Calculated properties

r2SCAN + Boltzmann transport with a constant mean free path predicts that VCoB3 (Cmcm) (r2SCAN structure, axes c < a < b) (remark: not checked against measurements) has a three-axis average of the transverse orbital MR at a field-mean free path product of 100 T nm of 0.96 %, a three-axis average of the transverse orbital MR at a field-mean free path product of 1000 T nm of 31 %, a three-axis-averaged longitudinal orbital magnetoresistance at Bλ = 100 T·nm of 0.43 % and a three-axis-averaged longitudinal orbital magnetoresistance at Bλ = 1000 T·nm of 11 %.
r2SCAN+rVV10 predicts that a C atom (in C5H9N2, which has no bond to the surface; bonded to 3 H and N; one of 2 alike) of reacted 1,3-dimethylimidazol-2-ylidene (turned into C5H9N2 (with H from the slab, with no bond to the surface)) on SiO2 (amorphous, 4.1 surface OH per nm²) (coverage 0.69 × 10¹⁴ cm⁻²) (remark: one small patch, and a learned potential made the glass; the surface is metastable, as it has a lower form; other products may be lower) has a C-H bond distance of 1.09 Å, a C-N bond distance of 1.46 Å and a vertical position with respect to the top non-H surface atom prior to adsorption of -1.5 Å.
scalar-relativistic LDA gives an isolated Ge⁰–Xe⁰ atom pair (zero of energy at infinitely separated atoms, lowest electronic state obtained) (remark: not checked against measurements) a two-body interaction energy at 1.3 Å separation of 60.54 eV, a two-body interaction energy at 1.4 Å separation of 41.71 eV, a two-body interaction energy at 1.5 Å separation of 28.70 eV, a two-body interaction energy at 1.6 Å separation of 19.65 eV, a two-body interaction energy at 1.8 Å separation of 8.976 eV and a two-body interaction energy at 2 Å separation of 3.824 eV.
one-shot HSE06 on r2SCAN+rVV10 orbitals and geometries gives a free-standing α-Ga2O3(01-12) thin film (corundum, R-3c, 4 cation layers) (indices defined for lattice constants 5.0, 5.0, 13.4 Å, nothing adsorbed) (remark: this method missed its lab check; the k-mesh can miss a band edge) an IE from the bulk valence band edge (two-face mean) of 7.98 eV.
r2SCAN on r2SCAN+rVV10 geometries predicts that AlN(10-10), with one F on each top Al and one H on each top N has an optical dielectric constant ε∞ at the center of a thin slab, perpendicular to the surface of 4.1.
r2SCAN ΔSCF on r2SCAN+rVV10 geometries gives an N atom (bonded to 2 C and Si, and to Ru of the surface) of intact adsorbed SiMe3(NEt2) on adsorbate-free Ru(0001) (coverage 0.99 × 10¹⁴ cm⁻²) (remark: not checked against measurements) a core-level N 1s binding-energy shift (relative to N bonded to 2 C and Si in gaseous SiMe3(NEt2), after adding the adsorbate-free surface's work function) of 0.75 eV, an initial-state part of the N 1s shift (relative to N bonded to 2 C and Si in gaseous SiMe3(NEt2), after adding the adsorbate-free surface's work function) of 3.17 eV and a final-state (screening) part of the N 1s shift (relative to N bonded to 2 C and Si in gaseous SiMe3(NEt2), after adding the adsorbate-free surface's work function) of -2.42 eV.
LDA on r2SCAN+rVV10 geometries gives a vacancy of O at the 180° domain wall on (010) in polar orthorhombic (Pca21) Hf0.5Zr0.5O2 (with the tetragonal pattern kept and the polar layers in register, cations ordered in planes that alternate along c, charge 0, defect at (0.25, 0.25, 0.25) of the non-polar parent's cell, 4-fold O site, one defect per 53 Å² of wall, wall moving with oxygen staying in its cation tetrahedron) (remark: not checked against measurements) a barrier to the wall stepping through the defect in the more favorable direction of 0.051 eV, an energy barrier for the domain wall to step through the defect in the harder direction of 0.140 eV, a ΔE_barrier for the DW to pass the defect, overall, easier direction of 0.154 eV, an overall energy barrier for the domain wall to pass the defect, harder direction of 0.188 eV and a pristine-wall migration barrier for the same area of wall of 0.080 eV.
HSE06 ΔSCF on r2SCAN+rVV10 geometries gives a Cl atom (bonded to Si of the surface) of the adsorbed product of the step HfCl4 → HfCl3* + Cl* on bare (100)-oriented silicon surface with asymmetric dimers in a primitive (2×2) pattern (coverage 0.85 × 10¹⁴ cm⁻²) (remark: its lab check passed, but had no case like this; the product may have lower forms) a Cl 2p3/2 core-level binding energy (CLBE, from the surface's pre-adsorption vacuum level, aligned to one measured peak) of 203.97 eV.